DFT results

* hydroxylated (-111) face of monoclinic-phase ZrO2 bearing 4.5 bridging OH groups per square nanometer, surface Zr atom (bonded to 6 O, and to Cl of the adsorbate; 1.6 Å below the adsorbate-free surface's top heavy atom; one of 2 alike) beside intact adsorbed Cl2, coverage 0.75 per nm²: r2SCAN+rVV10 (remark: at best metastable, as a reacted form is lower; a bond of the surface opens) length of the shortest zirconium–oxygen bond 2.03 angstrom, distance from Zr to its farthest bonded O neighbor 2.33 angstrom, Zr–Cl bond length to the adsorbate 2.90 angstrom